Simulation summary

WOF₃ in Cmcm, +1.6% biaxial strain in the (100) plane; DFT-HSE06; D(E) averaged from about 0.2 eV below to about 0.2 eV above E_F: 0.438 states/eV per atom
LaCo₂Al in R-3m; HSE12s; D(E) averaged from about 0.2 eV below to about 0.2 eV above E_F: 0.540 states/eV per atom; spin polarization around the Fermi energy: -14.74 %; maximum spin magnetic moment on a single atom: 2.066 μ_B
HfFe₅ in F-43m, at 5 GPa; DFT-r2SCAN; D(E) averaged from about 0.2 eV below to about 0.2 eV above E_F: 0.369 states/eV per atom; spin polarization around the Fermi energy: -31.27 %; maximum spin magnetic moment on a single atom: 3.022 μ_B
In3Te4 in R-3m, +1% biaxial strain in the (0001) plane; DFT (LDA); D(E) averaged from about 0.2 eV below to about 0.2 eV above E_F: 0.258 states/eV per atom; strain energy per atom: 1.441 meV/atom; average in-plane stress (tensile positive): 0.714 GPa
Ag₃Si in Cmmm; DFT (LDA); D(E) averaged from about 0.2 eV below to about 0.2 eV above E_F: 0.305 states/eV per atom
Sc₂ZrMg in Pmm2; DFT-r2SCAN; D(E) averaged from about 0.2 eV below to about 0.2 eV above E_F: 1.345 states/eV per atom; average v_F: 1.965 10⁵ m/s; polarization-averaged intraband plasma energy: 2.677 eV; orientation-averaged ρλ product: 15.44 10⁻¹⁶ Ω m²
HfPt₂Te₆ in R-3; vdW-DF3-opt2 (remark: doubtful: it relaxed to a cell whose proportions differ from the given one's by over 8%); D(E) averaged from about 0.2 eV below to about 0.2 eV above E_F: 0.395 states/eV per atom
IrSi₂ in I4/mcm; r2SCAN+rVV10; D(E) averaged from about 0.2 eV below to about 0.2 eV above E_F: 0.270 states/eV per atom
rock-salt titanium carbide in Fm-3m, +0.5% uniaxial strain along [110]; MS-B86bl; D(E) averaged from about 0.2 eV below to about 0.2 eV above E_F: 0.134 states/eV per atom; strain energy per atom: 0.277 meV/atom; applied uniaxial stress (σ > 0 for tension): 2.128 GPa
In₄P₃As in R-3m; DFT (LDA); D(E) averaged from about 0.2 eV below to about 0.2 eV above E_F: 0.491 states/eV per atom
Ti₄CuGaC₂ in P-6m2; DFT-HSE06; D(E) averaged from about 0.2 eV below to about 0.2 eV above E_F: 0.547 states/eV per atom
MnCoAl in P4/nmm; DFT-r2SCAN; D(E) averaged from about 0.2 eV below to about 0.2 eV above E_F: 0.645 states/eV per atom; spin polarization around the Fermi energy: -17.07 %; maximum spin magnetic moment on a single atom: 1.648 μ_B
Ta₈Ga in I4/mmm; MS0; D(E) averaged from about 0.2 eV below to about 0.2 eV above E_F: 0.943 states/eV per atom
TiFeNiAl in F-43m, +1.5% biaxial strain in the (001) plane; DFT-PBEsol; D(E) averaged from about 0.2 eV below to about 0.2 eV above E_F: 0.795 states/eV per atom; average v_F: 2.752 10⁵ m/s; maximum spin magnetic moment on a single atom: 0.083 μ_B; strain energy per atom: 2.955 meV/atom; average in-plane stress (tensile positive): 2.874 GPa
La₅In in P4/mmm; DFT-PBEsol; D(E) averaged from about 0.2 eV below to about 0.2 eV above E_F: 1.404 states/eV per atom; modulus of rigidity (Hill average): 15.48 GPa; Hill-averaged Young's modulus: 39.59 GPa; elastic stiffness constant C11: 49.98 GPa; elastic stiffness constant C12: 9.12 GPa; elastic stiffness constant C13: 28.64 GPa
HfZrGe₂As₂ in P4mm; optPBE-vdW (remark: doubtful); D(E) averaged from about 0.2 eV below to about 0.2 eV above E_F: 0.387 states/eV per atom
AgNi₂Co₃ in P4/mmm; PBEsol+SOC; D(E) averaged from about 0.2 eV below to about 0.2 eV above E_F: 1.303 states/eV per atom; maximum spin magnetic moment on a single atom: 1.748 μ_B; largest orbital moment magnitude on any atom: 0.100 μ_B
Au₄Si in I-42m; DFT-r2SCAN; D(E) averaged from about 0.2 eV below to about 0.2 eV above E_F: 0.104 states/eV per atom
Zr₂Mo₂C₃Si in Imm2; DFT-HSE06; D(E) averaged from about 0.2 eV below to about 0.2 eV above E_F: 0.420 states/eV per atom
Ti2Mn2Ru in R-3m; SCAN+rVV10 (remark: doubtful); D(E) averaged from about 0.2 eV below to about 0.2 eV above E_F: 0.955 states/eV per atom; spin polarization around the Fermi energy: -37.32 %; maximum spin magnetic moment on a single atom: 3.325 μ_B
ScIrGa₂ in Cmcm, -1.5% uniaxial strain along [010]; vdW-DF2 (remark: doubtful: it relaxed to a cell whose proportions differ from the given one's by over 8%); D(E) averaged from about 0.2 eV below to about 0.2 eV above E_F: 0.637 states/eV per atom; strain energy per atom: 0.986 meV/atom; applied uniaxial stress (σ > 0 for tension): -1.153 GPa
tin selenide in Fmm2, at 4 GPa; DFT (LDA); D(E) averaged from about 0.2 eV below to about 0.2 eV above E_F: 0.208 states/eV per atom; average v_F: 5.126 10⁵ m/s
In₅Ni in P4/mmm, on the lattice of Mg5Ni; DFT-r2SCAN; D(E) averaged from about 0.2 eV below to about 0.2 eV above E_F: 0.378 states/eV per atom
Ta₄Cr in R-3m; HSE03; D(E) averaged from about 0.2 eV below to about 0.2 eV above E_F: 0.905 states/eV per atom